- clean copper (111) surface, reaction [C6H5N]H* + Hf(NO3)4 → [C6H5N]Hf(NO3)3* + HNO3 at a full inhibitor layer of aniline (bound by aniline → C6H6N* + ½ H2; 5.4 per nm²), 1.48 nm² supercell, gas pressure 10 Pa: transition-state theory on r²SCAN+rVV10 (remark: not checked against measurements; a lower path may exist; from a constrained structure, not a true saddle; with estimated vibrations) log10 of the pre-exponential factor for the reaction from the adsorbed state in s⁻¹ at 250 °C 13.0, log10 of the surface reaction rate constant relative to the adsorbed state, k in s⁻¹, T = 250 °C -60.7
- amorphous SiO₂ slab bearing 4.1 surface Si-CH₃ groups per nm², reaction Ru(tmm)(CO)3 → RuC7H6O3(CH3)* (in which the surface's Si-C bond parts, with what it took from the surface in brackets; Ru(tmm)(CO)3 = tricarbonyl(trimethylenemethane)ruthenium), 1.45 nm² supercell, gas pressure 10 Pa: transition-state theory on r²SCAN+rVV10 (remark: this method missed its lab check on sticking probabilities; may include the release of crowding strain; one patch of a glass that a learned potential made; the saddle may be that of another motion; the slab may have a lower form; with estimated vibrations) log10 of the pre-exponential factor for the reaction from the adsorbed state in s⁻¹ at 250 °C 14.8, log10 of the surface reaction rate constant relative to the adsorbed state, k in s⁻¹, T = 250 °C -19.0
- amorphous Si3N4 with 4.3 NH2 and 4.3 NH per nm², reaction NH2* + toluidine → C7H8N* + NH3 (toluidine = p-toluidine), 1.16 nm² cell, gas at 10 Pa: transition-state theory on r²SCAN+rVV10 (remark: this method missed its lab check on sticking probabilities; crowded by its periodic images; its edge-sharing tetrahedra may be unusually reactive; one patch of a glass that a learned potential made; the slab has a lower form; with estimated vibrations) log10 of the pre-exponential factor for the reaction from the adsorbed state in s⁻¹ at 250 °C 12.0, log10 of the surface reaction rate constant relative to the adsorbed state, k in s⁻¹, T = 250 °C -5.5
- OH-covered Cu₂O(100) (5.6 bridging OH per nm²), a model for native Cu oxide, reaction O-H* + RuO4 → O* and (RuO4·H)*, 1.43 nm² supercell, gas pressure 10 Pa: transition-state theory on r²SCAN+rVV10 (remark: this method missed its lab check on sticking probabilities; an electron probably moves on adsorption) log10 of the pre-exponential factor for the reaction from the adsorbed state in s⁻¹ at 250 °C 11.5, log10 of the surface reaction rate constant relative to the adsorbed state, k in s⁻¹, T = 250 °C 6.5
- a-Ta₂O₅ with a surface OH coverage of 4.7 per nm², reaction SiMe2(NMe2)2 → SiMe2(NMe2)* + NMe2* (SiMe2(NMe2)2 = bis(dimethylamino)dimethylsilane), 1.27 nm² supercell, gas pressure 10 Pa: transition-state theory on r²SCAN+rVV10 (remark: this method missed its lab check on sticking probabilities; one patch of a glass that a learned potential made; the slab has a lower form; with estimated vibrations) log10 of the pre-exponential factor for the reaction from the adsorbed state in s⁻¹ at 250 °C 14.5, log10 of the surface reaction rate constant relative to the adsorbed state, k in s⁻¹, T = 250 °C 4.0
- amorphous Al2O3 with 7.2 OH per nm², reaction O-H* + MoO2Cl2 → O-MoO2Cl* + HCl at a full inhibitor layer of butyltrihydroxysilane (bound by Si(nBu)(OH)3 + OH* → SiC4H11O3* + H2O; 3.6 per nm²), 1.11 nm² cell, gas at 10 Pa: transition-state theory on r²SCAN+rVV10 (remark: not checked against measurements; from a constrained structure, not a true saddle; one patch of a glass that a learned potential made; the slab has a lower form; with estimated vibrations) log10 of the pre-exponential factor for the reaction from the adsorbed state in s⁻¹ at 400 °C 13.2, log10 of the surface reaction rate constant relative to the adsorbed state, k in s⁻¹, T = 400 °C 4.7
- a-TiO₂ with a surface OH coverage of 4.1 per nm², reaction MoF6 → MoF5* + F*, 1.46 nm² supercell, gas pressure 10 Pa: transition-state theory on r²SCAN+rVV10 (remark: this method missed its lab check on sticking probabilities; a lower path may exist; one patch of a glass that a learned potential made) log10 of the pre-exponential factor for the reaction from the adsorbed state in s⁻¹ at 250 °C 14.1, log10 of the surface reaction rate constant relative to the adsorbed state, k in s⁻¹, T = 250 °C 9.0
- Si(100)-(2×1) surface with one NH₂ and one H per dimer and all NH₂ groups aligned on one side of the row, reaction BuSH → SBu* + H* (by S-H scission, opening one of the surface's Si-Si bonds; BuSH = butanethiol), 1.18 nm² supercell, gas pressure 10 Pa: transition-state theory on r²SCAN+rVV10 (remark: this method missed its lab check on sticking probabilities; with estimated vibrations) log10 of the pre-exponential factor for the reaction from the adsorbed state in s⁻¹ at 250 °C 10.2, log10 of the surface reaction rate constant relative to the adsorbed state, k in s⁻¹, T = 250 °C -5.5
- clean ruthenium (0001) surface, reaction Hf(NEtMe)4 → Hf(NEtMe)3* + NEtMe* (Hf(NEtMe)4 = tetrakis(ethylmethylamido)hafnium) at a full inhibitor layer of pyridine (bound by pyridine → pyridine*; 2.5 per nm²), 1.57 nm² supercell, gas pressure 10 Pa: transition-state theory on r²SCAN+rVV10 (remark: not checked against measurements; an unconfirmed saddle; the inhibitors move aside, over an unknown barrier; with estimated vibrations) log10 of the pre-exponential factor for the reaction from the adsorbed state in s⁻¹ at 250 °C 9.7, log10 of the surface reaction rate constant relative to the adsorbed state, k in s⁻¹, T = 250 °C 5.7
- a-InGaZnO₄ with a surface OH coverage of 6.9 per nm², reaction [C4H9S]* + Ru(EtCp)2 → EtCp* + [C4H9S]Ru(EtCp) (Ru(EtCp)2 = bis(ethylcyclopentadienyl)ruthenium) at a full inhibitor layer of butanethiol (bound by BuSH + OH* → C4H9S* + H2O; 5.2 per nm²), less one molecule per cell,, 1.16 nm² supercell, gas pressure 10 Pa: transition-state theory on r²SCAN+rVV10 (remark: not checked against measurements; a lower path may exist; from a constrained structure, not a true saddle; one patch of a glass that a learned potential made; the slab has a lower form; with estimated vibrations) log10 of the pre-exponential factor for the reaction from the adsorbed state in s⁻¹ at 250 °C 12.7, log10 of the surface reaction rate constant relative to the adsorbed state, k in s⁻¹, T = 250 °C -30.6
- clean tungsten (110) surface, reaction Mo(NtBu)2(NMe2)2 → Mo(NtBu)2(NMe2)* + NMe2* (Mo(NtBu)2(NMe2)2 = bis(tert-butylimido)bis(dimethylamido)molybdenum) at a full inhibitor layer of (dimethylamino)trimethylsilane (bound by SiMe3(NMe2) → SiC5H14N* + ½ H2; 2.0 per nm²), 1.48 nm² supercell, gas pressure 10 Pa: transition-state theory on r²SCAN+rVV10 (remark: not checked against measurements; an unconfirmed saddle; the inhibitors move aside, over an unknown barrier; with estimated vibrations) log10 of the pre-exponential factor for the reaction from the adsorbed state in s⁻¹ at 250 °C 9.3, log10 of the surface reaction rate constant relative to the adsorbed state, k in s⁻¹, T = 250 °C -14.7
- clean iridium (111) surface, reaction Ru(tmm)(CO)3 → Ru(tmm)(CO)2* + CO* (Ru(tmm)(CO)3 = tricarbonyl(trimethylenemethane)ruthenium), 1.02 nm² supercell, gas pressure 10 Pa: transition-state theory on r²SCAN+rVV10 (remark: this method missed its lab check on sticking probabilities; the adsorbed molecule has a nearly broken bond) log10 of the pre-exponential factor for the reaction from the adsorbed state in s⁻¹ at 250 °C 11.8, log10 of the surface reaction rate constant relative to the adsorbed state, k in s⁻¹, T = 250 °C 7.4
- amorphous MoO3 with 4.1 OH per nm² (a model of molybdenum's native oxide), reaction [C2H3O2]* + Ru(tmm)(CO)3 → [C2H3O2]Ru(tmm)(CO)2* + CO (Ru(tmm)(CO)3 = tricarbonyl(trimethylenemethane)ruthenium) at a full inhibitor layer of acetic acid (bound by AcOH + OH* → C2H3O2* + H2O; 4.1 per nm²), 1.46 nm² cell, gas at 10 Pa: transition-state theory on r²SCAN+rVV10 (remark: not checked against measurements; a structure isn't fully relaxed; from a constrained structure, not a true saddle; one patch of a glass that a learned potential made; the reference layer relaxed to a lower form; with estimated vibrations) log10 of the pre-exponential factor for the reaction from the adsorbed state in s⁻¹ at 250 °C 13.2, log10 of the surface reaction rate constant relative to the adsorbed state, k in s⁻¹, T = 250 °C -4.0
- clean molybdenum (110) surface, reaction MoCp2H2 → C10H11Mo* + H* (by C-H scission; MoCp2H2 = bis(cyclopentadienyl)dihydridomolybdenum), 1.12 nm² supercell, gas pressure 10 Pa: transition-state theory on r²SCAN+rVV10 (remark: this method missed its lab check on sticking probabilities; the adsorbed molecule has a nearly broken bond; with estimated vibrations) log10 of the pre-exponential factor for the reaction from the adsorbed state in s⁻¹ at 250 °C 13.1, log10 of the surface reaction rate constant relative to the adsorbed state, k in s⁻¹, T = 250 °C 9.3
- bare TiN(100), reaction HfCl4 → HfCl4* (between the inhibitors) at a full inhibitor layer of butanal (bound by butanal → C4H7O* + ½ H2; 5.6 per nm²), less one molecule per cell,, 1.78 nm² cell, gas at 10 Pa: transition-state theory on r²SCAN+rVV10 (remark: not checked against measurements; from a constrained structure, not a true saddle; the top may be a constrained point on the way into the layer; with estimated vibrations) log10 of the pre-exponential factor for the reaction from the adsorbed state in s⁻¹ at 250 °C 12.1, log10 of the surface reaction rate constant relative to the adsorbed state, k in s⁻¹, T = 250 °C 10.4
- hydroxylated m-ZrO₂(1̄11) with 4.5 × 10¹⁴ bridging OH/cm², reaction O-H* + Ru(EtCp)2 → O-Ru(EtCp)* + EtCpH (Ru(EtCp)2 = bis(ethylcyclopentadienyl)ruthenium) at a full inhibitor layer of bis(dimethylamino)dimethylsilane (bound by SiMe2(NMe2)2 + H* → SiC4H12N* + C2H7N; 2.3 per nm²), 1.33 nm² supercell, gas pressure 10 Pa: transition-state theory on r²SCAN+rVV10 (remark: not checked against measurements; from a constrained structure, not a true saddle; the reference layer relaxed to a lower form; with estimated vibrations) log10 of the pre-exponential factor for the reaction from the adsorbed state in s⁻¹ at 250 °C 12.5, log10 of the surface reaction rate constant relative to the adsorbed state, k in s⁻¹, T = 250 °C -51.6
- amorphous WO₃, OH coverage 4.1 nm⁻² (native WOx model), reaction O-H* + MoCl5 → O-MoCl4* + HCl at a full inhibitor layer of (dimethylamino)trimethylsilane (bound by SiMe3(NMe2) + H* → SiC3H9* + C2H7N; 2.7 per nm²), 1.46 nm² supercell, gas pressure 10 Pa: transition-state theory on r²SCAN+rVV10 (remark: not checked against measurements; from a constrained structure, not a true saddle; may be too low, as electrons probably enter the slab's coarsely sampled conduction band; one patch of a glass that a learned potential made; the true top may be higher; with estimated vibrations) log10 of the pre-exponential factor for the reaction from the adsorbed state in s⁻¹ at 400 °C 12.5, log10 of the surface reaction rate constant relative to the adsorbed state, k in s⁻¹, T = 400 °C -5.8
- amorphous HfO2 with 6.7 OH per nm², reaction O-H* + Hf(NEtMe)4 → O-Hf(NEtMe)3* + HNEtMe (Hf(NEtMe)4 = tetrakis(ethylmethylamido)hafnium) at a full inhibitor layer of acetic acid (bound by AcOH + OH* → C2H3O2* + H2O; 6.7 per nm²), less one molecule per cell,, 1.19 nm² cell, gas at 10 Pa: transition-state theory on r²SCAN+rVV10 (remark: not checked against measurements; a surface atom is drawn up, over an unknown barrier; crowded by its periodic images; from a constrained structure, not a true saddle; one patch of a glass that a learned potential made; the true top may be higher; with estimated vibrations) log10 of the pre-exponential factor for the reaction from the adsorbed state in s⁻¹ at 250 °C 12.3, log10 of the surface reaction rate constant relative to the adsorbed state, k in s⁻¹, T = 250 °C 3.7
- clean cobalt (0001) surface, reaction [C6H5N]H* + Hf(NMe2)4 → [C6H5N]Hf(NMe2)3* + HNMe2 (Hf(NMe2)4 = tetrakis(dimethylamido)hafnium) at a full inhibitor layer of aniline (bound by aniline → C6H6N* + ½ H2; 2.0 per nm²), 1.47 nm² supercell, gas pressure 10 Pa: transition-state theory on r²SCAN+rVV10 (remark: not checked against measurements; an unconfirmed saddle; with estimated vibrations) log10 of the pre-exponential factor for the reaction from the adsorbed state in s⁻¹ at 250 °C 9.9, log10 of the surface reaction rate constant relative to the adsorbed state, k in s⁻¹, T = 250 °C 1.5